Calculated properties

[PBEsol + Boltzmann transport with a constant mean free path] MnP-type iridium monosilicide (Pnma, orthorhombic), r2SCAN cell and atomic positions, with c > a > b (remark: the same calculation in r2SCAN missed its lab check; the lattice has imaginary phonons at 295 K in one or more functionals; so anisotropic that a polycrystal's value can lie far from the mean): ordinary low-field Hall coefficient RH for B ∥ a at 295 K (negative for electrons) = 5.75 ×10⁻¹⁰ m³/C, ordinary Hall effect (OHE) coefficient in a weak b-axis magnetic field at 295 K (negative for electrons) = 7.43 ×10⁻¹⁰ m³/C, ordinary Hall resistivity per unit field ρH/B at 295 K for weak B along c (negative for electron-like conduction) = 3.96 ×10⁻¹⁰ m³/C, direction-averaged ordinary low-field Hall coefficient RH at 295 K (negative for electrons) = 5.71 ×10⁻¹⁰ m³/C
[PBEsol + Boltzmann transport with a constant mean free path] CsCl-type TiFe, structure optimized with r2SCAN (remark: the same calculation in r2SCAN missed its lab check): ordinary Hall coefficient for ωcτ ≪ 1 at 295 K (RH < 0 for electrons) = 2.79 ×10⁻¹⁰ m³/C
[LAK + Boltzmann transport with a constant mean free path] Y3GaC (Pm-3m, cubic), structure optimized with r2SCAN (remark: the same calculation in r2SCAN missed its lab check; its Fermi surface is small, so slight doping could change this greatly): ordinary Hall coefficient for ωcτ ≪ 1 at 295 K (RH < 0 for electrons) = -166 ×10⁻¹⁰ m³/C
[HSE06 + Boltzmann transport with a constant relaxation time] Sr2Cu6P5 (I4/mmm, tetragonal), structure optimized with r2SCAN (remark: the same calculation in r2SCAN missed its lab check on Hall coefficients for a constant mean free path): ordinary low-field Hall coefficient RH for B ∥ a at 295 K (negative for electrons) = 8.98 ×10⁻¹⁰ m³/C, ordinary Hall resistivity per unit field ρH/B at 295 K for weak B along c (negative for electron-like conduction) = 5.14 ×10⁻¹⁰ m³/C, direction-averaged ordinary low-field Hall coefficient RH at 295 K (negative for electrons) = 7.70 ×10⁻¹⁰ m³/C
[LAK + Boltzmann transport with a constant mean free path] Ba3Pt4Al4 (Cmcm, orthorhombic), r2SCAN cell and atomic positions, with c > a > b (remark: the same calculation in r2SCAN missed its lab check): ordinary low-field Hall coefficient RH for B ∥ a at 295 K (negative for electrons) = -4.55 ×10⁻¹⁰ m³/C, ordinary Hall effect (OHE) coefficient in a weak b-axis magnetic field at 295 K (negative for electrons) = -7.40 ×10⁻¹⁰ m³/C, ordinary Hall resistivity per unit field ρH/B at 295 K for weak B along c (negative for electron-like conduction) = 2.65 ×10⁻¹⁰ m³/C, direction-averaged ordinary low-field Hall coefficient RH at 295 K (negative for electrons) = -3.10 ×10⁻¹⁰ m³/C
[HSE06 + Boltzmann transport with a constant mean free path] Ca2Ag7 (Cmcm, orthorhombic), r2SCAN cell and atomic positions, with c > a > b (remark: the same calculation in r2SCAN missed its lab check): ordinary low-field Hall coefficient RH for B ∥ a at 295 K (negative for electrons) = 3.06 ×10⁻¹⁰ m³/C, ordinary Hall effect (OHE) coefficient in a weak b-axis magnetic field at 295 K (negative for electrons) = 2.03 ×10⁻¹⁰ m³/C, ordinary Hall resistivity per unit field ρH/B at 295 K for weak B along c (negative for electron-like conduction) = 4.17 ×10⁻¹⁰ m³/C, direction-averaged ordinary low-field Hall coefficient RH at 295 K (negative for electrons) = 3.09 ×10⁻¹⁰ m³/C
[HSE06 + Boltzmann transport with a constant relaxation time] Mo2IrB2 (Pnnm, orthorhombic), r²SCAN geometry, c < a < b setting (remark: the same calculation in r2SCAN missed its lab check on Hall coefficients for a constant mean free path; the mean Hall coefficient's sign depends on the scattering that is assumed): ordinary low-field Hall coefficient RH for B ∥ a at 295 K (negative for electrons) = -3.27 ×10⁻¹⁰ m³/C, ordinary Hall effect (OHE) coefficient in a weak b-axis magnetic field at 295 K (negative for electrons) = -4.88 ×10⁻¹⁰ m³/C, ordinary Hall resistivity per unit field ρH/B at 295 K for weak B along c (negative for electron-like conduction) = 2.22 ×10⁻¹⁰ m³/C, direction-averaged ordinary low-field Hall coefficient RH at 295 K (negative for electrons) = -1.98 ×10⁻¹⁰ m³/C
[LAK + Boltzmann transport with a constant relaxation time] PbPt2O4 (P-1, triclinic), relaxed using the r2SCAN functional, a the shortest axis and c the longest (remark: the same calculation in r2SCAN missed its lab check on Hall coefficients for a constant mean free path; so anisotropic that a polycrystal's value can lie far from the mean): direction-averaged ordinary low-field Hall coefficient RH at 295 K (negative for electrons) = 1.28 ×10⁻¹⁰ m³/C
[r²SCAN + Boltzmann transport with a constant relaxation time] Pd2As (P-62m), r2SCAN structure (remark: this method missed its lab check on Hall coefficients for a constant mean free path): ordinary low-field Hall coefficient RH for B ∥ a at 295 K (negative for electrons) = 0.382 ×10⁻¹⁰ m³/C, ordinary Hall resistivity per unit field ρH/B at 295 K for weak B along c (negative for electron-like conduction) = 0.610 ×10⁻¹⁰ m³/C, direction-averaged ordinary low-field Hall coefficient RH at 295 K (negative for electrons) = 0.458 ×10⁻¹⁰ m³/C
[PBEsol + Boltzmann transport with a constant mean free path] Hf2CoP (P2_1/m, monoclinic), r2SCAN cell and atomic positions, with c > a > b (remark: the same calculation in r2SCAN missed its lab check): direction-averaged ordinary low-field Hall coefficient RH at 295 K (negative for electrons) = 0.509 ×10⁻¹⁰ m³/C
[r²SCAN+SOC + Boltzmann transport with a constant relaxation time] Lu5In3 (P63/mcm), r2SCAN structure (remark: the same calculation in r2SCAN missed its lab check on Hall coefficients for a constant mean free path; a lower, magnetic state may exist; a component's sign depends on the scattering that is assumed): ordinary low-field Hall coefficient RH for B ∥ a at 295 K (negative for electrons) = -2.51 ×10⁻¹⁰ m³/C, ordinary Hall resistivity per unit field ρH/B at 295 K for weak B along c (negative for electron-like conduction) = -4.09 ×10⁻¹⁰ m³/C, direction-averaged ordinary low-field Hall coefficient RH at 295 K (negative for electrons) = -3.04 ×10⁻¹⁰ m³/C
[LAK + Boltzmann transport with a constant relaxation time] NiAs-type niobium(II) sulfide, structure optimized with r2SCAN (remark: the same calculation in r2SCAN missed its lab check on Hall coefficients for a constant mean free path; the lattice has imaginary phonons at 295 K in one or more functionals): ordinary low-field Hall coefficient RH for B ∥ a at 295 K (negative for electrons) = -2.53 ×10⁻¹⁰ m³/C, ordinary Hall resistivity per unit field ρH/B at 295 K for weak B along c (negative for electron-like conduction) = -1.08 ×10⁻¹⁰ m³/C, direction-averaged ordinary low-field Hall coefficient RH at 295 K (negative for electrons) = -2.05 ×10⁻¹⁰ m³/C